{"formula": "Ru(0001)-p(2×2)-O (θ = 1/4, hcp sites)", "case": "surface Ru atom (bonded to 9 Ru, and to S of the adsorbate; 1.2 Å below the adsorbate-free surface's top heavy atom) beside intact adsorbed PhSH, coverage 0.99 × 10¹⁴ cm⁻²", "xc": "r²SCAN+rVV10", "remark": "at best metastable, as a reacted form is lower", "shortest bond length Ru-Ru [Å]": 2.60, "longest bond length Ru-Ru [Å]": 2.72, "bond length Ru-S (to the adsorbate) [Å]": 2.40}